Computed values

[DFT (PBEsol)] triclinic AuI4NaO12 (space group #1), Ti incorporated on the I sublattice (site 2 of 4), substituted fraction x = 1/8: net spin magnetic moment per cell = 1 μB, highest spin moment of any atom = 0.210 μB
[DFT (PBEsol)] cubic ZnNiCoGe (space group F4̄3m): electronic density of states near the Fermi level (within about 0.4 eV) = 0.641 states/eV per atom, spin polarization near EF = -14.28 %, highest spin moment of any atom = 0.534 μB
[MS-PBEl] rhombohedral MnKF₆ (space group R3̄m): theoretical band gap = 0.00 eV
[r2SCAN meta-GGA] Li3Sb (space group Immm): theoretical band gap = 1.09 eV [experiment: Li3Sb (hexagonal, P63/mmc): band gap 1.0 eV (n-type photocathode)]
[DFT (PBEsol)] Ti3MoC4 (space group C2/m): formation energy = -0.76 eV atom⁻¹
[HSE03] wolframite-type TaScO₄: theoretical band gap = 5.57 eV
[MS0] trigonal MoW₄Ta (space group P3̄m1), (101̄0) surface, thickness t = 11.7 Å (remark: doubtful: it includes the strain energy of another functional's geometry): surface energy σ = 3.79 J m⁻²
[r²SCAN+SOC] tetragonal Nb₂ZrHfSi₂ (space group I4mm) (remark: doubtful: it includes the strain energy of another functional's geometry): formation energy = -0.78 eV atom⁻¹
[r²SCAN+rVV10] monoclinic NbRhSe₂Te₂ (space group Pm), nanosheet, 1-layer slab (remark: doubtful): electron affinity = 5.03 eV
[HSE06 hybrid DFT] cubic SnCr₄S₈ (space group F4̄3m), (001) surface, thickness t = 10.0 Å: IP = 6.10 eV
[r2SCAN meta-GGA] monoclinic Na₂KCsTe₂ (space group C2/m), point defect Pb_Na, on 1 of 8 sublattice sites: net spin magnetic moment per cell = 0.999 μB, highest spin moment of any atom = 0.281 μB
[HISS] tetragonal RuMo₈ (space group I4/mmm), (110) surface, thickness t = 13.2 Å: workfunction = 4.89 eV
[DFT (PBEsol)] monoclinic NbAlO₄ (space group C2/c), (010) surface, thickness t = 10.1 Å: surface energy σ = 1.73 J m⁻²
[PBEsol+SOC] tetragonal Zr₃SiO₈ (space group I4̄2m), point defect V_Zr× (4-fold site), supercell size: 24 atoms: net spin magnetic moment per cell = 3.999 μB, highest spin moment of any atom = 0.594 μB, max. abs. orbital moment on a single atom = 0.004 μB
[PET-OMat-S (machine-learned potential)] cubic GaCoMo₄Se₈ (space group F4̄3m): bulk modulus B = 96 GPa
[PET-MAD-S 1.6+D3(BJ) (machine-learned potential)] orthorhombic ScSeCl (space group Pmmn): bulk modulus B = 30 GPa